Computed values

We ran PBEsol on the band of the symmetric Si-O stretch of O bonded to C and Si (mixed with the skeletal bend at Si bonded to C and three O; one mode per cell) at the reacting site after the step O-H* + Si(nPr)(OMe)3 → O-Si(nPr)(OMe)2* + MeOH on α-cristobalite SiO2(101) with a single-silanol density of 4.9 nm⁻² (1.6 nm² cell) (remark: not checked against measurements; the product may have lower forms; rough, from few k-points) and found that its infrared intensity (per cell, summed over both in-plane directions) is 130 km/mol. When a pair of neutral He and O atoms in vacuum (lowest electronic state found, spin-unrestricted) is calculated with scalar-relativistic r2SCAN, the net number of unpaired spins (2 Å apart) is 2, the net number of unpaired spins (2.2 Å apart) is 2 and the net number of unpaired spins (2.4 Å apart) is 2. We ran LDA on polar orthorhombic (Pca21) ZrO2 with Ce on 18.8% of the cation sites (stress-free, one quasi-random Zr26Ce6O64 cell) (remark: not checked against measurements) and found that its theoretical band gap (counting any defect levels) is 2.03 eV. When a Ga atom (neighbours O at 1.82, 1.89, 1.98 and 2.05 Å; H at 1.66 Å; nearest metal Ga at 2.98 Å; 1.66 Å from the defect) at an O vacancy holding one H (charge +1; as H on metal; the missing O was bonded to 3 In and 1 Ga; nearest metals Ga at 1.9 Å, In at 2.2 Å, In at 2.5 Å, In at 2.8 Å and In at 3.2 Å) in a-InGaO (In:Ga = 1:1) is calculated with r2SCAN (remark: such values missed their lab check; a learned potential made the glass), the quadrupole coupling C_Q of ⁷¹Ga is -15.4 MHz and the field-gradient asymmetry η is 0.45. When gaseous WClBr3⁻ (anion of: tribromochlorotungsten) is calculated with ωB97M-V//ωB97X-D3(BJ), the ground-state spin multiplicity is 4. When TiHCl3 adsorbed on Al-terminated γ-TiAl(110) is calculated with rev-vdW-DF2, the shortest bond from adsorbate Ti to surface Ti is 2.72 Å, the shortest bond from adsorbate Ti to surface Al is 2.80 Å, the shortest bond from adsorbate Cl to surface Al is 2.33 Å, the shortest bond from adsorbate H to surface Al is 1.73 Å, the longest Ti-Cl bond length within the adsorbate is 2.48 Å and the Ti-H bond length within the adsorbate is 1.85 Å. When Sc-Si divacancy in ScSi [Cmcm] is calculated with r2SCAN (remark: this method missed its lab check on diffusion in compounds; a lower path may exist; uses lower magnetic states in which it wasn't relaxed), the migration barrier (along a) is 2.05 eV, the activation energy of diffusion, formation plus migration (along a, stoichiometric crystal at 300 °C) is 5.46 eV, the migration barrier (along b) is 2.07 eV and the activation energy of diffusion, formation plus migration (along b, stoichiometric crystal at 300 °C) is 5.48 eV. We ran RPBE//rev-vdW-DF2 on the reaction RhO(CH2CHCHCH2)* → Rh(CH2CHCHCH2)* + O* on Rh(211) and found that its activation barrier from the adsorbed reactant is 0.16 eV. When gaseous LuCl2 (name: lutetium dichloride) is calculated with binary-encounter-Bethe (BEB) theory on Hartree-Fock orbitals with an ωB97M-V threshold (remark: not checked against measurements; Hartree-Fock's electronic state may differ from DFT's), the total electron-impact ionization cross section at 50 eV is 10.1 Å², the total electron-impact ionization cross section at 70 eV is 10.5 Å², the total electron-impact ionization cross section at 100 eV is 10.1 Å², the total electron-impact ionization cross section at 200 eV is 8.03 Å², the total electron-impact ionization cross section at 500 eV is 4.94 Å² and the total electron-impact ionization cross section at 1000 eV is 3.16 Å². When P on O's site in cubic Sc2O3 [Ia-3] is calculated with G0W0@r2SCAN + r2SCAN relaxation energies (remark: an unsure finite-size correction; the host's gap may be too narrow; not converged with the cell's size; not checked against measurements), the transition level above valence band (+5/+3) is 2.68 eV. We ran r2SCAN+rVV10 on one He atom in amorphous HfO2 (at one cell's lowest site, centred 2.14 Å from the nearest atom of the undisturbed glass, closest contact He to O 2.25 Å, at rest) (remark: a learned potential made the glass) and found that its harmonic wavenumber of the guest with the glass held still (highest mode) is 480 cm-1, its harmonic wavenumber of the guest with the glass held still (2nd highest mode) is 360 cm-1 and its harmonic wavenumber of the guest with the glass held still (3rd highest mode) is 140 cm-1. When perovskite SrTiO3 with 1 Hf for Ti in 4 formula units ((001) film at -1% biaxial strain, space group P1, pseudocubic axes a ≤ b, single domain at 0 K and fixed strain) is calculated with LDA (remark: the same calculation in r2SCAN+rVV10 missed its lab check; functionals give different space groups; for one orientation of the dopants; the cell is polar, so this may be a frozen ferroelectric's response; omits the quantum motion that keeps real SrTiO3 non-polar), the mean static permittivity is 148, the static permittivity normal to the film is 48.1, the static permittivity along a is 197, the static permittivity along b is 198 and the static permittivity along c is 48.1. When an O atom (neighbours Zn at 1.97 Å (which has 4 O), Zn at 2.02 Å (4 O), In at 2.17 Å (4 O), In at 2.34 Å (6 O); 2.89 Å from the defect) at an O vacancy (charge +1; the missing O was bonded to 2 In and 2 Zn; nearest metals In at 2.0 Å, Zn at 2.3 Å, Zn at 2.5 Å, In at 2.7 Å and Zn at 3.2 Å) in a-InZnO (In:Zn = 1:2) is calculated with LAK on r2SCAN geometries (remark: a learned potential made the glass; it may ionize in a larger cell; this form is never the stable one in HSE06), the net s spin on the atom (in its PAW sphere) is 0.007 electrons and the net p spin on the atom (in its PAW sphere) is 0.062 electrons. We ran HSE06 on In on Si's site near the interface of SiO2 on Si(001) (3.6 Å into the Si from interface 1) (remark: one site in one model; this method missed its lab check) and found that its transition level above valence band of Si (0/-1) is 0.23 eV. When a parallel bilayer of WS2 in AbA BcB stacking (at -4% biaxial strain, sites lettered from the bottom, anions in capitals) is calculated with HSE06-D3(BJ) on r2SCAN+rVV10 geometries (remark: not checked against measurements), the electrostatic potential step (vacuum above minus below) is -36.1 mV. We ran transition-state theory with Eckart tunneling on r2SCAN-D4//ωB97X-D3(BJ) on the gas-phase silylation AlH(CH3)2 + SiHCl3 → Al(SiCl3)(CH3)2 + H2 (remark: not checked against measurements) and found that its log10 of the rate constant in cm³ molecule⁻¹ s⁻¹ (100 °C, high-pressure limit) is -24.2, its log10 of the rate constant in cm³ molecule⁻¹ s⁻¹ (200 °C, high-pressure limit) is -22.3, its log10 of the rate constant in cm³ molecule⁻¹ s⁻¹ (300 °C, high-pressure limit) is -20.9 and its log10 of the rate constant in cm³ molecule⁻¹ s⁻¹ (400 °C, high-pressure limit) is -20.0.